We ran HSE06 on r²SCAN geometries on an In atom (bonded to 7 O; to 6 O without the defect; 2.81 Å from the defect) at interstitial H (charge -1; as a hydroxyl; nearest metals Zn at 2.4 Å, Zn at 2.5 Å, In at 2.5 Å, In at 2.6 Å and In at 2.7 Å) in a-In-Zn-O (cation ratio In:Zn = 1:1) (remark: such values missed their lab check, which had only other elements; a learned potential made the glass; it may ionize in a larger cell; metals trap two of the electrons, and in HSE06 such forms are almost never as stable as charge +1; includes a lasting rearrangement of the glass) and found that its ¹¹⁵In NMR quadrupolar coupling parameter C_Q is -131 MHz.
We ran r²SCAN+rVV10 on NaCl-type GaN with 25% Zn and 25% Zr substitution on the cation sublattice (fully relaxed, single Ga₂₄Zn₁₂Zr₁₂N₄₈ SQS) and found that its effective number of nearest neighbors of Ga is 5.6, its d_mean(Ga), bond length is 2.120 Å, its effective number of nearest neighbors of Zr is 5.8, its d_mean(Zr), bond length is 2.194 Å, its effective number of nearest neighbors of Zn is 5.6 and its d_mean(Zn), bond length is 2.217 Å.
When the gas-phase dissociation Ru(dmpd) → Ru + dmpd (dmpd: 2,4-dimethylpentadienyl) is calculated with ωB97M-V//ωB97X-D3(BJ) (remark: not checked against measurements; an atom's spin-orbit lowering may be too small), the 0 K bond dissociation energy is 3.04 eV.
We ran LAK on r²SCAN geometries on a Ga atom (bonded to 4 O; 3.87 Å from the defect) at an O vacancy holding one H (charge -1; as H on metal; the missing O was bonded to 2 In and 2 Ga; nearest metals Ga at 1.9 Å, Ga at 2.4 Å, In at 2.5 Å, In at 2.6 Å and In at 2.7 Å) in amorphous In-Ga oxide (In:Ga = 1:2) (remark: such values missed their lab check; a learned potential made the glass; metals trap two of the electrons, and in HSE06 such forms are almost never as stable as charge +1) and found that its ⁷¹Ga C_Q is 15.4 MHz.
We ran PW6B95-D3(BJ)//ωB97X-D3(BJ) on a ligand-exchange intermediate for MoO₂Cl₂(g) + AlI₃(g) → MoO₂ClI(g) + AlClI₂(g) (2S+1 = 1, both reactant-side and product-side bonds present) (remark: not checked against measurements) and found that its relative enthalpy ΔH at 298 K (isolated reactants taken as zero) is -54.3 kJ/mol.
When interstitial hydrogen adjacent to a strontium vacancy (Hᵢ–V_Sr) in tetragonal strontium titanium oxide in #140 (charge 0, spin 1/2, about C1 symmetry, nucleus: O with 2 Ti at 1.88 to 2.09 Å and 2 Sr at 2.67 to 2.68 Å, 2.66 Å from the atom with the most spin) is calculated with hybrid DFT (HSE06) (remark: this charge is never the stable one; some of the distortion may be the host's own), the p-projected spin magnetization within the atom's PAW sphere is 0.064 electrons.
When C₂H₃N₄⁻ dissolved in water (singlet; ligand, in any protonation state: 3-amino-1,2,4-triazole) is calculated with B3LYP-D4/C-PCM with no outer waters, the highest harmonic frequency is 3628 cm⁻¹.
We ran rev-vdW-DF2 on the reaction CH2C(CH)CH2* → CH2C(C)CH2* + H* on Mo/N-terminated β-Mo2N(001) (remark: not checked against measurements; the program warned about an electronic state) and found that its ΔEr (each adsorbed species calculated separately) is -0.18 eV.
When H atom transfer from adsorbed CH₃ to the Si-terminated (112) surface of tetragonal MoSi₂, leaving CH₂* is calculated with RPBE//rev-vdW-DF2 (remark: the surface itself rearranges), the energy barrier for the surface reaction from the adsorbed initial state is 1.73 eV.
When a vacancy of Ge in alpha-quartz GeO2 in P3121 (charge -1, spin 1/2, about C1 symmetry, nucleus: Ge with 4 O at 1.73 to 1.74 Å, 4.42 Å from the atom with the most spin) is calculated with DD-PBE0 on HSE06 geometries (remark: this charge is never the stable one), the spin density integrated over the atom's Voronoi cell is 0.000 electrons.
When an isolated In adatom on Mo(110) (prior to any reaction with the substrate) is calculated with DFT (PBEsol) (remark: the same calculation in r2SCAN+rVV10 missed its lab check), the atomic binding energy to the surface, referenced to the atom in vacuum (positive if bound) is 3.35 eV.
We ran HSE06 on r²SCAN geometries on a Zn atom (neighbours O at 1.92, 1.94, 1.95 and 2.08 Å; nearest metal Zn at 2.80 Å; 2.45 Å from the defect) at interstitial H (charge 0; as H on metal; nearest metals Zn at 1.9 Å, Zn at 2.5 Å, Ga at 2.5 Å, Zn at 2.7 Å and Ga at 3.0 Å) in a-InGaZnO (In:Ga:Zn = 1:3:2) (remark: a learned potential made the glass; the structure isn't a minimum in HSE06; the isotropic part lacks core polarization; this form is never the stable one in HSE06) and found that its contact hyperfine coupling to the Zn-67 nucleus is -10.3 MHz, its ⁶⁷Zn hyperfine coupling Axx (smallest-magnitude principal value) is -9.6 MHz, its intermediate-magnitude ⁶⁷Zn A-tensor principal component is -10.7 MHz and its ⁶⁷Zn hyperfine principal value (largest in magnitude) is -10.8 MHz.